CsKNpO4 [I4mm] / r2SCAN shifted to the HSE06 gap / threshold energy for direct absorption of 1 per micrometer: 4.32 eV / theoretical excess of the optical onset over the energy gap: 0.86 eV / threshold energy for direct absorption of 10 per micrometer: 4.39 eV / direct absorption coefficient at 589 nm: 0.00 per μm / photovoltaic efficiency limit of a 0.5 μm film from direct optical transitions: 0.0 %
Tl₂AsCl₅ [I4mm] / r2SCAN+rVV10 shifted to the HSE06 gap / threshold energy for direct absorption of 1 per micrometer: 4.10 eV / theoretical excess of the optical onset over the energy gap: 0.15 eV / threshold energy for direct absorption of 10 per micrometer: 4.23 eV / direct absorption coefficient at 589 nm: 0.00 per μm / photovoltaic efficiency limit of a 0.5 μm film from direct optical transitions: 0.0 %